First-principles data

Q: What does r²SCAN give for Pd2VSe4 [C2/m, No. 12]?
A: The 4d-projected local density of states at the Fermi level per eV per palladium atom is 0.49, the 3d-projected local density of states at the Fermi level per eV per vanadium atom is 0.76 and the 4p-projected local density of states at the Fermi level per eV per selenium atom is 0.42.

Task: estimate the r²SCAN result for Nb3MnFe8 [R3m, No. 160].
Answer: 4d-projected local density of states at the Fermi level per eV per niobium atom 1.26, 3d-projected local density of states at the Fermi level per eV per manganese atom 0.17 and 3d-projected local density of states at the Fermi level per eV per iron atom 0.49

Task: estimate the r²SCAN result for RuZn5 [Cmmm, No. 65].
Answer: 4d-projected local density of states at the Fermi level per eV per ruthenium atom 0.85 and 3d-projected local density of states at the Fermi level per eV per zinc atom 0.008

Task: estimate the r²SCAN result for Ta2VB6 [P6/mmm, No. 191].
Answer: 5d-projected local density of states at the Fermi level per eV per tantalum atom 0.54, 3d-projected local density of states at the Fermi level per eV per vanadium atom 1.18 and 2p-projected local density of states at the Fermi level per eV per boron atom 0.10

Q: What does r²SCAN give for Li2PaTi2S6 [C2/m, No. 12]?
A: The 6d-projected local density of states at the Fermi level per eV per protactinium atom is 0.047, the 5f-projected local density of states at the Fermi level per eV per protactinium atom is 0.48, the 3d-projected local density of states at the Fermi level per eV per titanium atom is 0.70 and the 3p-projected local density of states at the Fermi level per eV per sulfur atom is 0.038.

Q: What does r²SCAN give for Mo4Zn5 [I4/mmm, No. 139]?
A: The 4d-projected local density of states at the Fermi level per eV per molybdenum atom is 0.46 and the 3d-projected local density of states at the Fermi level per eV per zinc atom is 0.009.

Q: What does r²SCAN give for Ga4Al3 [P63/m]?
A: The 4s-projected local density of states at the Fermi level per eV per gallium atom is 0.099, the 4p-projected local density of states at the Fermi level per eV per gallium atom is 0.27 and the 3p-projected local density of states at the Fermi level per eV per aluminum atom is 0.23.

Q: What does r²SCAN give for Mg2AuZn [Cmcm, No. 63]?
A: The 5d-projected local density of states at the Fermi level per eV per gold atom is 0.036 and the 3d-projected local density of states at the Fermi level per eV per zinc atom is 0.006.